Within r²SCAN+rVV10, a C atom (bonded to 3 H and Si; C-Si 1.87 Å) of intact adsorbed SiMe3(NMe2) on Ru(0001) with a quarter monolayer of atomic oxygen adsorbed at hcp hollows in a (2×2) arrangement (surface concentration Γ = 0.99 nm⁻²) is found to have a smallest bonded C–H distance of 1.09 Å, a longest C–H bond of 1.12 Å and a z − z(top heavy atom of the adsorbate-free surface) of 1.5 Å.

Within RPBE//rev-vdW-DF2, orthorhombic Ni$_3$Si$_2$ (No. 63) (remark: not checked against measurements) is found to have a temperature-dependent free energy of formation evaluated at 200 °C in the harmonic approximation of -0.503 eV atom⁻¹, a temperature-dependent free energy of formation evaluated at 300 °C in the harmonic approximation of -0.506 eV atom⁻¹ and a temperature-dependent free energy of formation evaluated at 400 °C in the harmonic approximation of -0.508 eV atom⁻¹.

Within a collision-limit estimate on ωB97M(2)//PBE0-D3(BJ), the gas-phase reaction Zr(NMe2)3(OSiH3) → Zr(NMe2)2(OSiH3) + NMe2 (remark: not checked against measurements) is found to have an upper bound on log10(k∞/s⁻¹) at 200 °C of -21.0, an upper bound on log10(k∞/s⁻¹) at 300 °C of -13.9 and an upper bound on log10(k∞/s⁻¹) at 400 °C of -8.9.

The reaction Si-OH + H2O → Si-OH + H2O of one molecule with one Si-OH bond in a-SiO$_2$ (1 OH per 6 Si, Si$_{36}$O$_{75}$H$_6$ supercell) (at one 1.62 Å bond picked for a low transition state, with the attacked Si bonded to 4 O, and the leaving O to 1 H and 1 Si at an angle of 114° to the bond, in the product) was studied in r²SCAN+rVV10 (remark: the glass is a bond-switching model), where its distance from the molecule-derived O to the attacked Si site equals 1.64 Å.

Within r²SCAN+rVV10, tetrakis(dimethylamido)hafnium adsorbed on a full inhibitor layer of butanethiol (bound by BuSH → C4H9S* + ½ H2; 6.1 per nm²) on clean Cu(111) (1.48 nm² surface unit cell) (remark: not checked against measurements) is found to have a molecular adsorption energy (negative if bound) of -0.48 eV.

gaseous Rh(CO)(NH3)⁻ (singlet, anion of: ammine(carbonyl)rhodium) was studied in ωB97X-D3(BJ), where its rhodium–carbon distance equals 1.760 Å, its rhodium–nitrogen distance equals 2.160 Å and its C–Rh–N angle equals 180 °.

Within rev-vdW-DF2, PF$_3$ adsorbed on Al/Ir-terminated IrAl(110) (1.02 nm² surface supercell) (remark: not checked against measurements; a forced packing, past saturation) is found to have an average binding energy per adsorbate at 6.8 per nm², with negative meaning bound of -0.90 eV and an average binding energy per adsorbate at 7.8 per nm², with negative meaning bound of -0.14 eV.

Within r²SCAN+rVV10, tricarbonyl(trimethylenemethane)ruthenium adsorbed on a full inhibitor layer of pyrrole (bound by pyrrole → C4H4N* + ½ H2; 3.9 per nm²) on bare TiN(100) (1.78 nm² cell) (remark: not checked against measurements) is found to have a molecular adsorption energy (negative if bound) of -1.04 eV.